Simulation summary

crystal, symmetry, system, method, remark, result
Ni3Sn, "Pmmn, No. 59", cell chosen so that a < b, TASK, not checked against measurements, "SF, summed over both spins 30.3 Å⁻²; ⟨vF⟩ 4.56 ×10⁵ m/s; electronic density of states at the Fermi energy, N(EF) 0.540 states/(eV atom)"
surface reaction BH(ads) → B(ads) + H(ads) on Rh(111), -, -, rev-vdW-DF2, -, "TS B···H distance (bond cleavage) 1.91 Å; abs(ν_imag) at the TS, rigid slab 449 1/cm; total net Bader charge of the adsorbed species in the TS geometry 0.33 e; ΔZPE‡ (forward) -0.06 eV"
free-standing 2H-MoTe2 monolayer with an adsorbed Sb atom, -, -, DFT-HSE06, not checked against measurements, binding energy of the free neutral atom to the sheet (positive if bound) 0.08 eV
gas-phase reaction B(OMe)3 + HF → BF(OMe)2 + MeOH, -, -, ωB97M(2)//PBE0-D3(BJ), not checked against measurements, 298 K reaction enthalpy -10.0 kJ/mol
Si-doped polar orthorhombic HfO2 (Pca2₁) with Si on 6.25% of cation sites, -, "-1% biaxially strained (111) film, disorder represented by a single Hf30Si2O64 SQS, concerted polarization flip along the tetragonal pathway", DFT-r2SCAN, the same calculation in r2SCAN+rVV10 missed its lab check; the tetragonal structure is distorted; real films switch at far lower fields, "Ec,int from the path's maximum slope, forward direction 10.0 MV/cm; intrinsic coercive field for backward switching, from the steepest slope of the energy path 9.8 MV/cm"
"β-Si3N4(0001) with 6.0 F and 6.0 NH per nm², after adsorbing 2.7 HF per nm²", -, "reaction HF(g) → HF(surface, split or whole), 1.50 nm² cell", r²SCAN+rVV10, "not checked against measurements; a rebuilt layer, which a real surface needn't reach", mean reaction energy between zero coverage and this coverage -1.04 eV; mean energy change of the reaction on going from 1.3 nm⁻² to this coverage -1.12 eV
the reaction NH2NH* → NH2N* + H* on N-terminated ε-TaN(10-11), -, -, rev-vdW-DF2, -, "TS N···H distance (bond cleavage) 1.39 Å; abs(ν_imag) at the TS, rigid slab 1377 1/cm; total net Bader charge of the adsorbed species in the TS geometry -0.86 e; ΔZPE‡ (forward) -0.17 eV"
amorphous In-Zn oxide (In:Zn = 1:2), -, "In atom (bonded to 6 O; 3.90 Å from the defect) at an O vacancy holding one H (charge +1; as H on metal; the missing O was bonded to 1 In and 2 Zn; nearest metals Zn at 1.9 Å, In at 2.0 Å, Zn at 2.0 Å, In at 3.2 Å and Zn at 3.3 Å)", DFT-r2SCAN, "such values missed their lab check, which had only other elements; a learned potential made the glass", C_Q(¹¹⁵In) -119 MHz; asymmetry parameter η of the electric field gradient tensor 0.74
non-crystalline SiO2 with 4.1 surface OH groups per square nanometer, -, "reaction [C4H9O3P]H* + RuCp2 → [C4H9O3P]Ru(C5H5)* + CpH (RuCp2 = bis(cyclopentadienyl)ruthenium) at a full inhibitor layer of butylphosphonic acid (bound by BuPO3H2 + OH* → PC4H10O3* + H2O; 3.4 per nm²), 1.45 nm² of surface per supercell", HSE06-D3(BJ)//r²SCAN+rVV10, not checked against measurements; one patch of a glass that a learned potential made; the slab has a lower form, "ETS − E(separated reactants) 2.03 eV; activation barrier relative to the adsorbed state 2.83 eV; adsorbed-product state energy with respect to the isolated reactants 0.89 eV; reaction energy including product desorption, relative to the separated reactants 1.78 eV"
splitting of SiF3-OH at its Si-O bond by H3PO4 with water as the solvent, -, "with 3 extra explicit water molecules and 1 M etchant, via an associative route", r²SCAN-D4/SMD//B3LYP-D4, this method missed its lab check, "free energy of the pre-reaction complex with respect to the isolated reactants at 25 °C 7.0 kJ/mol; Gibbs energy change from the separated reactants to the first intermediate (adduct) at 25 °C 4.7 kJ/mol; ΔG(separated reactants → transition state 2) for forming the Si–O bond at 25 °C 25.0 kJ/mol; Gibbs free energy of the second intermediate (adduct) relative to the separated reactants at 25 °C 14.4 kJ/mol; ΔG(separated reactants → adduct IM3) at 25 °C 8.0 kJ/mol; ΔG(TS4) vs. separated reactants (Si–O cleavage, 25 °C) 33.7 kJ/mol"
reaction MoH2Cp2* → MoHCp2* + H* on Mo(110) precovered with 4.6 H per nm², -, slab area 1.75 × 10⁻¹⁴ cm² per cell, r²SCAN+rVV10//rev-vdW-DF2, the same calculation in rev-vdW-DF2 missed its lab check on clean surfaces' barriers; the clean surface's value is doubtful, ΔETS relative to the clean surface (gas-phase reference for both) 0.03 eV
gaseous Mo(iPrCp)2, -, name: bis(isopropylcyclopentadienyl)molybdenum, PBE0-D3(BJ)//ωB97X-D3(BJ), not checked against measurements; an electronic state is unsure, E(neutral) − E(anion) with both at the neutral equilibrium geometry 0.29 eV
gaseous Rh(CO)(N2)⁺, -, cation of: carbonyl(dinitrogen)rhodium, ωB97M-V//ωB97X-D3(BJ), -, ground-state spin multiplicity (2S + 1) 3
substitutional N on the O site in amorphous In-Zn-O (In:Zn = 2:1), -, "O site, d(In–O) = 2.09, 2.09, 2.12 Å in the defect-free cell, EF = E_CBM, chemical potentials from ½N2 and ½O2", DFT-r2SCAN, "a learned potential made the glass; not checked against measurements, and a related check on crystals missed; a single hole may be bound too weakly; one site in one model", "defect formation energy, q = 0 4.55 eV"
amorphous form of In2O3, -, "O atom (bonded to 4 In; 3.67 Å from the defect) at an O vacancy (charge +2; the missing O was bonded to 3 In; nearest metals In at 2.5 Å, In at 2.7 Å, In at 2.8 Å, In at 2.9 Å and In at 3.6 Å)", DFT-r2SCAN, "not checked against measurements; a learned potential made the glass; without the cell's charged background, about 0.2 eV higher per unit of positive charge; with the core hole its sign may differ", "initial-state O 1s core-level shift (CLS) from the mean O binding energy in the defect-free film 0.18 eV; ΔEB(O 1s, initial state) with respect to the same site in the defect-free cell 0.18 eV"
two-layer PtS2 slab with parallel orientation and AbC-AbC stacking order, -, "atomic planes listed from the bottom, A/B/C for anions and a/b/c for cations", rev-vdW-DF2, not checked against measurements; sensitive to the choice of valence shells, van der Waals gap (distance between facing atomic planes) 2.529 Å